DFT results

## substitutional nitrogen (N_O) near the interface in an amorphous Al2O3-on-InGa3Zn2O8 stack, both layers amorphous, z = 5.2 Å into a-Al2O3 (z = 0 at interface 1), bonding neighbors: 4 Al
HSE results
remark: one site in one model
total spin moment in charge state +2: 1 μB
nearest-neighbour distance of the N atom (N–O), q = +2: 1.340 Å
IAO-based partial atomic charge on N at total charge +2: -0.35 e
largest Hirshfeld atomic magnetic moment, on N, in charge state +2: 0.58 μB

## germanium interstitial (Ge_i) in the vicinity of the interface between HfO2/SiO2 and Si0.75Ge0.25(001) coherently strained to silicon, 2.3 Å into the amorphous SiO2 from interface 4, the lower (001) face of Si0.75Ge0.25 against SiO2, bonded to 3 O at charge +2, bonded to 1 H + 1 O + 1 Si at charge 0
HSE results
remark: one site in one model
total spin moment in charge state +2: 0.00 μB
nearest-neighbour distance of the Ge atom (Ge–O), q = +2: 1.919 Å
IAO-based partial atomic charge on Ge at total charge +2: 0.94 e

## interstitial H near the interface of nitrided SiO2 on Si0.75Ge0.25(110) strained to Si, 9.5 Å into the Si0.75Ge0.25 from interface 1, 2 Si neighbours at charge +1, 1 Si at charge -1
HSE results
remark: one site in one model
total spin moment in charge state +1: 0.00 μB
nearest-neighbour distance of the H atom (H–Si), q = +1: 1.598 Å
IAO-based partial atomic charge on H at total charge +1: -0.14 e

## P_Si substituent at a Si dangling-bond site with three N back-bonds near the Si3N4/polar-Al0.25Ga0.75N interfaces, 1.0 Å from the N-face Al0.25Ga0.75N (000-1) interface (interface 2) into the amorphous Si3N4
HSE results
remark: one site in one model
total spin moment in charge state -2: 0.00 μB
nearest-neighbour distance of the P atom (P–N), q = -2: 1.817 Å
IAO-based partial atomic charge on P at total charge -2: 0.17 e

## a regular Si atom (as a self-trapping site) near the interface of SiO2 on Si3N4, 5.4 Å into the amorphous Si3N4 from interface 1, at a site bonded to 4 N
HSE results
remark: one site in one model; the carrier is trapped on other atoms nearby
total spin moment in charge state -2: 0.00 μB

## Si vacancy with added 3 H near the interface of pseudomorphic Si0.75Ge0.25 on Si(001), 3.4 Å deep in Si0.75Ge0.25, measured from interface 1
HSE results
remark: one site in one model
total spin moment in charge state 0: 1 μB
largest Hirshfeld atomic magnetic moment, on Si, in charge state 0: 0.49 μB

## one F atom on a suspended h-BN monolayer with an SW defect, the relaxed defect's two sides differ, and one is called the upper, at its deepest site
rev-vdW-DF2 on r²SCAN+rVV10 geometries results
remark: bonds of the sheet break open; new bonds form within the sheet; the atom heals the defect
M_tot (spin): 1 μB

## W on Hf's site near the interface of amorphous HfO2 on amorphous SiO2, 0.3 Å into the amorphous HfO2 from interface 2, at a site bonded to 7 O
HSE results
remark: one site in one model
total spin moment in charge state -1: 1 μB
nearest-neighbour distance of the W atom (W–O), q = -1: 1.903 Å
IAO-based partial atomic charge on W at total charge -1: 1.32 e
largest Hirshfeld atomic magnetic moment, on W, in charge state -1: 0.81 μB

## interstitial H atom close to the interface between SiO2 and 4H-SiC(1-100), 1.8 Å from interface 2 in a-SiO2, bonded to 1 O for q = +1 and to 1 C for q = -1
HSE results
remark: one site in one model; the H stays a proton, with its electrons on the stack's own atoms
total spin moment in charge state 0: 1 μB
nearest-neighbour distance of the H atom (H–O), q = 0: 0.969 Å
IAO-based partial atomic charge on H at total charge 0: 0.39 e
largest Hirshfeld atomic magnetic moment, on C, in charge state 0: 0.58 μB

## O vacancy close to the SiO2/Si0.25Ge0.75(001) interface, with unstrained Si0.25Ge0.75, z = 4.0 Å into a-SiO2 (z = 0 at interface 1), bonding neighbors: 2 Si
HSE results
remark: one site in one model
total spin moment in charge state 0: 0.00 μB
shortest Si-Si distance across the vacancy in charge state 0: 2.44 Å

## an N vacancy with added F near the interface of SiO2 on the polar faces of GaN, 3.9 Å into the GaN from interface 1, the Ga face, (0001), of GaN against SiO2
HSE results
remark: one site in one model
total spin moment in charge state +1: 1 μB
nearest-neighbour distance of the F atom (F–Ga), q = +1: 2.014 Å
IAO-based partial atomic charge on F at total charge +1: -0.43 e
largest Hirshfeld atomic magnetic moment, on Ga, in charge state +1: 0.32 μB

## interstitial O near the interfaces of the Hf0.5Zr0.5O2/SiO2/Si(001) structure, 3.3 Å into the amorphous Hf0.5Zr0.5O2 from interface 3, the second interface of SiO2 with Hf0.5Zr0.5O2, bonded to 1 Hf + 2 Zr at charge -2
HSE results
remark: one site in one model; the defect moves or rebonds away from this site
total spin moment in charge state -2: 0.00 μB
nearest-neighbour distance of the O atom (O–Zr), q = -2: 2.065 Å
IAO-based partial atomic charge on O at total charge -2: -0.78 e

## substitutional zinc (Zn_Si) near the interface in an amorphous SiO2-on-InGaZnO4 stack, both layers amorphous, z = 5.3 Å into a-SiO2 (z = 0 at interface 1), bonding neighbors: 4 O
HSE results
remark: one site in one model
total spin moment in charge state 0: 0.00 μB
nearest-neighbour distance of the Zn atom (Zn–O), q = 0: 1.743 Å
IAO-based partial atomic charge on Zn at total charge 0: 1.48 e

## N on O's site with added H near the interface of amorphous Al2O3 on β-Ga2O3(-201), 3.3 Å from interface 1 on the β-Ga2O3 side
HSE results
remark: one site in one model; the passivant doesn't stay bonded at the defect
total spin moment in charge state +6: 0.00 μB

## interstitial Si near the interface of SiO2 on Si(001) (model 3), host: amorphous SiO2, depth from interface 1: 0.2 Å, coordination at charge +2: 2 O + 2 Si, at charge 0: 1 O + 2 Si
HSE results
remark: one site in one model; the defect moves or rebonds away from this site; its depth differs with its charge
total spin moment in charge state +1: 1 μB
nearest-neighbour distance of the Si atom (Si–O), q = +1: 1.596 Å
IAO-based partial atomic charge on Si at total charge +1: 0.69 e
largest Hirshfeld atomic magnetic moment, on Si, in charge state +1: 0.41 μB

## oxygen-vacancy–hydrogen complex near the interface of an amorphous Al2O3 film on amorphous SiO2, distance from interface 1 into the amorphous SiO2: 0.5 Å
HSE results
remark: one site in one model; the defect moves or rebonds away from this site
total spin moment in charge state 0: 1 μB
nearest-neighbour distance of the H atom (H–Si), q = 0: 1.450 Å
IAO-based partial atomic charge on H at total charge 0: -0.11 e
largest Hirshfeld atomic magnetic moment, on Si, in charge state 0: 0.56 μB

## extra Ir atom in amorphous SiOₓ with x = 1.5, defect charge +1, ensemble average over cells
r²SCAN results
remark: the glass is a bond-switching model
net spin moment at the start of migration: 0.0 μB
nearest-neighbour distance of Ir in the initial state of migration: 2.21 Å
E_strain of the glass (initial state of migration): 7.54 eV

## F on As's site in free-standing monolayer arsenene (buckled honeycomb)
HSE results
remark: the same atoms are lower as another defect; such sites, shapes and spins missed their lab check
net spin polarization N_↑ − N_↓ in the +1 charge state: 1 μB
nearest-neighbor F–As distance in charge state +1: 1.79 Å
Bader charge of F for the defect in charge state +1: -0.74 e
net spin polarization N_↑ − N_↓ in the 0 charge state: 0.0 μB
nearest-neighbor F–As distance in charge state 0: 1.78 Å
Bader charge of F for the defect in charge state 0: -0.73 e

## oxygen-vacancy–sulfur complex near the interface of an amorphous ZrO2 film on amorphous Al2O3, distance from interface 1 into the amorphous Al2O3: 0.1 Å
HSE results
remark: one site in one model
total spin moment in charge state +1: 1 μB
nearest-neighbour distance of the S atom (S–Al), q = +1: 2.265 Å
IAO-based partial atomic charge on S at total charge +1: -0.08 e
largest Hirshfeld atomic magnetic moment, on S, in charge state +1: 0.64 μB

## S on Si's site with added H near the interface of Si4O5N2 on Si(001), 2.9 Å into the Si from interface 1
HSE results
remark: one site in one model
total spin moment in charge state +1: 0.00 μB

## N on O's site near the interface of amorphous HfO2 on amorphous InGaZn4O7, 0.8 Å into the amorphous InGaZn4O7 from interface 2, at a site bonded to 1 Hf + 1 In + 2 Zn
HSE results
remark: one site in one model
total spin moment in charge state +1: 0.00 μB
nearest-neighbour distance of the N atom (N–O), q = +1: 1.471 Å
IAO-based partial atomic charge on N at total charge +1: -0.89 e

## Si on Ga's site with added H near the interface of Al2O3 on GaN(0001), distance from interface 1 6.1 Å, within GaN, (0001) Ga-face in contact with Al2O3
HSE results
remark: one site in one model; the passivant doesn't stay bonded at the defect
total spin moment in charge state +1: 1 μB
largest Hirshfeld atomic magnetic moment, on Ga, in charge state +1: 0.31 μB

## oxygen-vacancy–sulfur complex near the interface of an amorphous HfO2 film on amorphous In3GaZn2O8, distance from interface 1 into the amorphous In3GaZn2O8: 0.5 Å
HSE results
remark: one site in one model
total spin moment in charge state +6: 0.00 μB
nearest-neighbour distance of the S atom (S–O), q = +6: 1.479 Å
IAO-based partial atomic charge on S at total charge +6: 1.80 e

## an O vacancy with added S near the interface of amorphous Al2O3 on amorphous InGaZn4O7, 0.2 Å into the amorphous Al2O3 from interface 1
HSE results
remark: one site in one model; the passivant doesn't stay bonded at the defect
total spin moment in charge state +6: 0.00 μB
nearest-neighbour distance of the S atom (S–O), q = +6: 1.466 Å
IAO-based partial atomic charge on S at total charge +6: 1.66 e

## arsenic vacancy (V_As) close to the interface of gallium-terminated GaAs(001) with HfO2, distance into GaAs from interface 1 of 1.8 Å, interface 1 being the upper (001) face of GaAs with cation termination, against HfO2, neighbours 4 Ga
HSE results
remark: one site in one model
total spin moment in charge state -2: 1 μB
shortest Ga-Ga distance across the vacancy in charge state -2: 2.58 Å
largest Hirshfeld atomic magnetic moment, on Ga, in charge state -2: 0.24 μB

## a P vacancy with added O near the interface of Al2O3 on In-terminated InP(001), 2.0 Å into the InP from interface 1, the upper cation-terminated (001) face of InP against Al2O3
HSE results
remark: one site in one model
total spin moment in charge state 0: 1 μB
nearest-neighbour distance of the O atom (O–In), q = 0: 2.045 Å
IAO-based partial atomic charge on O at total charge 0: -0.81 e
largest Hirshfeld atomic magnetic moment, on In, in charge state 0: 0.37 μB

## N_O defect near the Al2O3-on-Al0.25Ga0.75N(0001) interface, a-Al2O3/Al0.25Ga0.75N(000-1) N-face, interface 2, 1.1 Å into the a-Al2O3, site bonded to 3 Al
HSE results
remark: one site in one model
total spin moment in charge state 0: 1 μB
nearest-neighbour distance of the N atom (N–Al), q = 0: 1.854 Å
IAO-based partial atomic charge on N at total charge 0: -0.74 e
largest Hirshfeld atomic magnetic moment, on N, in charge state 0: 0.73 μB

## oxygen-vacancy–fluorine complex near the interface of an amorphous HfO2 film on amorphous Al2O3, distance from interface 1 into the amorphous HfO2: 1.9 Å
HSE results
remark: one site in one model
total spin moment in charge state 0: 1 μB
nearest-neighbour distance of the F atom (F–Hf), q = 0: 2.071 Å
IAO-based partial atomic charge on F at total charge 0: -0.50 e
largest Hirshfeld atomic magnetic moment, on Hf, in charge state 0: 0.36 μB

## an N dangling bond (backed by two Ga and one Al) with added F near the interface of SiO2 on the polar faces of Al0.25Ga0.75N, 1.1 Å into the Al0.25Ga0.75N from interface 2, the N face, (000-1), of Al0.25Ga0.75N against SiO2
HSE results
remark: one site in one model; the passivant doesn't stay bonded at the defect; the defect moves or rebonds away from this site
total spin moment in charge state -1: 1 μB
nearest-neighbour distance of the F atom (F–Si), q = -1: 1.783 Å
IAO-based partial atomic charge on F at total charge -1: -0.53 e
largest Hirshfeld atomic magnetic moment, on N, in charge state -1: 0.75 μB

## interstitial H near the interface of HfO2 on GaN(0001), 1.1 Å into the amorphous HfO2 from interface 1, the Ga face, (0001), of GaN against HfO2, bonded to 1 O at charge +1, bonded to 1 Ga + 1 Hf at charge -1
HSE results
remark: one site in one model; its depth differs with its charge
total spin moment in charge state -1: 0.00 μB
nearest-neighbour distance of the H atom (H–Ga), q = -1: 1.851 Å
IAO-based partial atomic charge on H at total charge -1: -0.23 e

## interstitial H near the interfaces of the HfO2/SiO2/Si(110) structure, 0.1 Å into the Si from interface 1, the upper (110) face of Si against SiO2, bonded to 1 O at charge +1, bonded to 1 Si at charge -1
HSE results
remark: one site in one model
total spin moment in charge state -1: 0.00 μB
nearest-neighbour distance of the H atom (H–Si), q = -1: 1.511 Å
IAO-based partial atomic charge on H at total charge -1: -0.19 e

## As_Al substitutional defect near the Al2O3/In0.5Ga0.5As(001) interface (cation-terminated In0.5Ga0.5As face), 5.8 Å into the amorphous Al2O3 from interface 1, the upper cation-terminated (001) face of In0.5Ga0.5As against Al2O3, at a site bonded to 5 O
HSE results
remark: one site in one model
total spin moment in charge state +2: 0.00 μB
nearest-neighbour distance of the As atom (As–O), q = +2: 1.651 Å
IAO-based partial atomic charge on As at total charge +2: 2.04 e